DFT results

Bi2Na3PSr3 (P-62m) was studied in r²SCAN+rVV10, where its E_form equals -0.92 eV atom⁻¹. Within r²SCAN+rVV10, C38H16Cl8O4S4 (P-1) is found to have an E_form of -0.05 eV atom⁻¹. Ca2FeZnN (P4/mmm) was studied in r²SCAN, where its E_form equals -0.49 eV atom⁻¹. Within r²SCAN, Ca6Pt2N (P21/c) is found to have an E_form of -0.82 eV atom⁻¹. Within r²SCAN+rVV10, Ag3Se4TlZr (P-43m) is found to have an E_form of -0.58 eV atom⁻¹. AgBa2O3 (Immm) was studied in r²SCAN, where its E_form equals -2.04 eV atom⁻¹. Ga3GeLa4 (Pmm2) was studied in r²SCAN, where its E_form equals -0.78 eV atom⁻¹. Experiment gives CdO (cubic, Fm-3m) a formation enthalpy of -254.6 kJ/mol (293 K). CdO (P63/m) was studied in r²SCAN, where its E_form equals -1.09 eV atom⁻¹.